Computed values

Calculations on YScSe2 (space group Cm) with r2SCAN yield a DOS within ~0.4 eV of EF of 0.440 states/eV per atom, an isotropic shear modulus μ (Hill approximation) of 50.59 GPa, a VRH Young's modulus of 126.5 GPa, a ν (Hill average) of 0.250, a longitudinal wave speed cL in a polycrystal of 5.287 km s⁻¹ and a transverse wave speed cT in a polycrystalline solid of 3.051 km s⁻¹.

With HISS, we obtain for Ti substituting for Sc (14-fold site) in Mg4Sc3Ag (space group P4/mmm) (1 in 12) (remark: doubtful: the cells may be in different spin or electronic states, so their differences needn't come from the stated change) a DOS within ~0.4 eV of EF of 0.461 states/eV per atom.

With r2SCAN, we obtain for Ni3GaB (space group R-3m) a DOS within ~0.4 eV of EF of 0.526 states/eV per atom.

Calculations on sulfur-site germanium (GeS) in 2H-niobium(IV) sulfide (6.25% Ge) with GFN1-xTB (tight binding) yield a DOS within ~0.4 eV of EF of 0.834 states/eV per atom.